Computed values

Zn3In2S6 (No. 156)
functional: r2SCAN+rVV10
magnetic moment per atom: 0.00 μB/atom

ZrGe2O6 (No. 60)
functional: r²SCAN
calculated density: 6.18 g/cm³
decomposition energy ΔEd (compound minus competing phases): 34 meV/atom
cohesive energy (E_coh): 5.83 eV per atom

VO (No. 59)
functional: r2SCAN+U
magnetisation μ0M: 0.00 T
energetic preference for ferromagnetism over the lowest-lying alternative ordering: -329 meV per magnetic atom

β-Er2Si2O7
functional: HSE
remark: without LO-TO splitting
top zone-centre optical mode: 1097 1/cm

CaGeF6 (No. 148)
functional: r²SCAN
largest principal value of the r2SCAN BTE lattice thermal conductivity tensor at 300 K: 2.01 W/mK

BiOF (No. 57)
functional: r²SCAN
E_f: -1.95 eV per atom

Nb4AlC3 (P63/mmc), (0001) surface
functional: r²SCAN
surface formation energy: 2.34 J m-2

L21 Co2MnAl
functional: r2SCAN+DMFT at 600 K with a fixed double counting
visible light transmittance of a 10 nm metal film (DMFT): 18 %
band gap in the paramagnetic state (DMFT optics): 0.0 eV
DMFT optical conductivity integrated up to 0.5 eV, normalized to the band-structure value: 41 %
optical absorption coefficient α at λ = 5000 nm (DMFT): 20.7 per μm
reflectivity at 5000 nm (DMFT): 79 %
flat-surface solar absorptivity calculated by DMFT: 39 %